Simulation summary

With HISS+SOC, we obtain for the titanium silver nitride Ti3AgN2 in P6_3/mmc, no. 194 a calculated band gap Eg of 0.00 eV.